Computed values

thorium oxide telluride [#129] by r2SCAN+rVV10 → total magnetic moment per atom 0.00 Bohr magnetons per atom
KAl2SbO6 [#12] by DFT-r2SCAN → total magnetic moment per atom 0.00 Bohr magnetons per atom